{"compound": "Sb2Te3", "system": "recoiling Te atom, tetradymite structure, bonded to 6 Sb, 140-atom cell at 0 K, at r2SCAN+rVV10's lattice, kicked about 3° off the line of one of its bonds, towards that neighbour, 3° from pointing at a bonded neighbour, 132° from the c axis, on a line that passes 0.2 Å from the Sb atom 3.2 Å ahead, one trajectory after a recoil of 9.09 eV", "method": "r²SCAN molecular dynamics", "recoil atom kinetic energy after 8.04 fs [eV]": 8.89, "recoil atom kinetic energy after 11.11 fs [eV]": 8.69, "recoil atom kinetic energy after 17.37 fs [eV]": 7.93, "recoil atom kinetic energy after 24.02 fs [eV]": 6.37, "recoil atom kinetic energy after 36.49 fs [eV]": 1.88, "recoil atom kinetic energy after 51.8 fs [eV]": 0.04}
{"compound": "InGaZnO4 (IGZO)", "system": "O primary knock-on atom (PKA), layered, Ga/Zn-ordered structure, axes b < a < c, bonded to 1 Ga and 3 In, 182-atom cell at 0 K, kicked along [-0.93 1 -0.13], 51° from pointing at a bonded neighbour, on a line that passes 0.7 Å from the O atom 3.3 Å ahead, one trajectory after a recoil of 20.6 eV", "method": "r²SCAN molecular dynamics", "remark": "may be off, as a trajectory didn't conserve energy well", "recoil atom kinetic energy after 2.85 fs [eV]": 19.92, "recoil atom kinetic energy after 4.28 fs [eV]": 18.99, "recoil atom kinetic energy after 5.73 fs [eV]": 17.82, "recoil atom kinetic energy after 8.73 fs [eV]": 15.43, "recoil atom kinetic energy after 12.78 fs [eV]": 12.89, "recoil atom kinetic energy after 19.1 fs [eV]": 8.59}